r2SCAN predicts that chlorine at the oxygen position in tetragonal scheelite bismuth orthovanadate (12.5% Cl) (remark: doubtful) has a mean distance from the doped site to its nearest neighbour of 2.391 Å and a change in volume per atom of 16.72 %. PBE gives arsenic at the sulfur position in BaSeS (Cc) (1 in 8) a mean distance from the doped site to its nearest neighbour of 2.385 Å and a change in volume per atom of 1.854 %. r2SCAN predicts that hydrogen at the oxygen position (5-fold site) in Na2RbBO3 (Pmmn) (16.7% H) has a mean distance from the doped site to its nearest neighbour of 1.253 Å and a change in volume per atom of 34.32 %. PBEsol gives gallium at the silicon position (site 4 of 4) in SnSi4C3Ge2 (Cm) (1 in 12) (remark: doubtful) a mean distance from the doped site to its nearest neighbour of 1.986 Å. r2SCAN predicts that Cl substituting for O (site 4 of 4) in Na2HPO4 (P21) (1 in 16) (remark: doubtful: a label or description may not fit the structure that was computed) has a mean distance from the doped site to its nearest neighbour of 2.571 Å. PBEsol predicts that chlorine at the selenium position in CuCNSe (R3m) (1 in 8) has a mean distance from the doped site to its nearest neighbour of 1.602 Å and a change in volume per atom of 4.152 %.